- cubic Ru4Cu3O12 (Im-3, cubic), Sn-on-Ru substitution (Sn_Ru), 25% Sn: DFT (r2SCAN) unit-cell parameter a 7.377 Å, average of the 6 shortest interatomic distances from the doping site 2.034 Å, change in cell volume per atom 2.933 %
- tetragonal Ti6CoCu (I4/mmm, tetragonal): DFT (r2SCAN) unit-cell parameter a 4.208 Å, c lattice constant 13.77 Å, density 5.579 g/cm³, mean NN distance 2.664 Å, closest atom–atom distance 2.608 Å
- orthorhombic ZrMoN2 (Pnma, orthorhombic): DFT (r2SCAN) unit-cell parameter a 5.517 Å, cell parameter along the b axis 3.050 Å, c lattice constant 10.47 Å
- hexagonal Gd2O3 (P-3m1, trigonal): DFT-PBEsol unit-cell parameter a 3.702 Å, c lattice constant 5.835 Å, density 8.691 g/cm³, mean NN distance 2.297 Å, closest atom–atom distance 2.227 Å [measured: Gd2O3 (Ia-3): density 7.407 g/cm³ (291 K, pycnometry)]
- rhombohedral LaAlO3 (R-3c, rhombohedral), Hg-on-Al substitution (Hg_Al), 1 in 14: DFT (r2SCAN) unit-cell parameter a 5.431 Å, c lattice constant 13.19 Å, average of the 6 shortest interatomic distances from the doping site 2.150 Å, change in cell volume per atom 2.977 %
- rhombohedral LiLa2FeO6 (R-3, rhombohedral), Ag-on-Li substitution (Ag_Li), 1 in 4: DFT (r2SCAN) (remark: not the ground state) unit-cell parameter a 5.534 Å, c lattice constant 13.21 Å, average of the 6 shortest interatomic distances from the doping site 2.182 Å, change in cell volume per atom 4.167 %
- 211 MAX phase V2AlC, Mn-on-Al substitution (Mn_Al), 1 in 8: DFT-PBEsol unit-cell parameter a 2.871 Å, c lattice constant 13.05 Å, average of the 12 shortest interatomic distances from the doping site 2.794 Å, change in cell volume per atom -0.392 %
- MgCd3Zn2O6 (R3), Ag substituting for Cd, 1 in 12: hybrid DFT (HSE06) unit-cell parameter a 5.866 Å, c lattice constant 16.86 Å, average of the 4 shortest interatomic distances from the doping site 2.178 Å, change in cell volume per atom -0.466 %